MoRu6W (P-6m2) (-2.25% [1-100] uniaxial strain) was studied in PET-OMAD-S (machine-learned potential), where its energy relative to the unstrained cell equals 8.308 meV/atom and its uniaxial stress, positive in tension equals -8.899 GPa.
Na2O (Pn-3m) (on the lattice of Ag2O) was studied in GGA-PBE, where its theoretical smallest direct gap equals 0.740 eV.